crystal; case; method; remark; harmonic wavenumber [cm-1]
hydroxylated (101) face of α-cristobalite SiO₂ with 4.9 OH nm⁻² present as single silanols; "band of the Ge-O stretch of OH bonded to Ge (mixed with the Ge-O stretch of O bonded to Ge and Hf; the higher in wavenumber of 2 such; one mode per cell) at the reacting site after the step Ge-O-H* + Hf(NMe2)4 → Ge-O-Hf(NMe2)3* + HNMe2 (earlier: GeCl4 binds at O-H and loses Cl as HCl, then H2O replaces the grafted group's Cl with OH, releasing HCl (three times)), simulation cell of 1.6 nm²"; r2SCAN+rVV10; "such values missed their lab check in r2SCAN+rVV10; the product may have lower forms"; 759